First-principles data

a 4-atom Mo cluster on a free monolayer of MoS2, with one top S in 16 missing
functional: r2SCAN+rVV10
remark: this method missed its lab check; reactions weren't searched for, so a lower one may exist
relative energy of the surface-bond-cleaving geometry versus the lowest-lying intact geometry: -2.52 eV

an adlayer of atomic H on Si/Ti-terminated Ti5Si3(0001), 1.44 nm² cell
functional: optB88-vdW//rev-vdW-DF2
remark: not checked against measurements; the program warned about an electronic state
mean formation energy per adsorbate at 0.7 per nm², against H2(g): -1.32 eV

the reaction Ni(tmeda)Cl2* + BH2* → Ni(tmeda)Cl* + BH2Cl* on Ni(111), tmeda: tetramethylethylenediamine
functional: harmonic transition-state theory on RPBE//rev-vdW-DF2
remark: the path may rise further; the barrier may be far too high, as the path may not begin at the reactant's lowest pose; only an estimate, as no saddle converged
common logarithm of the rate constant of the forward reaction in s⁻¹ per site, at 200 °C and unit coverages: 9.7
common logarithm of the rate constant of the forward reaction in s⁻¹ per site, at 300 °C and unit coverages: 10.1
common logarithm of the rate constant of the forward reaction in s⁻¹ per site, at 400 °C and unit coverages: 10.4
log₁₀(k_−1/s⁻¹), reverse step, per site with θ = 1 for each reacting adsorbate, T = 300 °C: 4.8

zinc-blende SiGe (F-43m), substitutional Zn impurity at the Si site (Zn_Si), an ordered alloy, in its lowest form at each charge
functional: HSE06
remark: not checked against measurements
relaxation volume for q = -2, EF at the VBM: 3.8 Å^3
charge-state -2 relaxation volume, Fermi level pinned to the conduction band edge: 9.5 Å^3
rate of change of the formation energy with equibiaxial tensile strain in (001), charge -2, Fermi level at the top of the valence band: -26 meV/%
slope of defect formation energy vs. tensile strain, uniaxial stress along [110], charge -2, Fermi level at the valence band edge: -13 meV/%

gaseous SnCl3(NEt2), name: trichloro(diethylamido)tin
functional: binary-encounter-Bethe (BEB) theory on Hartree-Fock orbitals with an ωB97M-V threshold
remark: not checked against measurements
10 eV total electron ionisation (EI) cross-section: 0.184 Å²
12 eV total electron ionisation (EI) cross-section: 0.492 Å²
15 eV total electron ionisation (EI) cross-section: 2.37 Å²
20 eV total electron ionisation (EI) cross-section: 7.93 Å²
30 eV total electron ionisation (EI) cross-section: 16.0 Å²
50 eV total electron ionisation (EI) cross-section: 22.8 Å²

bixbyite In2O3 (Ia-3), interstitial O, net spin 1 μB at charge +1 and 0 μB at charge 0
functional: DD-r2SCAN
E(+/0) - E_VBM: 1.46 eV
E_CBM - E(+/0): 2.06 eV

an isolated pair of neutral S and As atoms, lowest electronic state found
functional: scalar-relativistic r2SCAN
E_HOMO at R = 0.5 Å: -2.37 eV
E_HOMO at R = 0.6 Å: -2.93 eV
E_HOMO at R = 0.7 Å: -2.48 eV
E_HOMO at R = 0.8 Å: -2.40 eV
E_HOMO at R = 0.9 Å: -2.43 eV
E_HOMO at R = 1 Å: -2.49 eV

Al(C2H5)2Cl adsorbed on Al/Rh-terminated RhAl(110)
functional: rev-vdW-DF2
remark: this method missed its lab check
adsorbate binding energy (negative = attractive): -1.80 eV
formation energy ΔEf with respect to solid aluminum and gaseous CH4, HCl and H2: -0.07 eV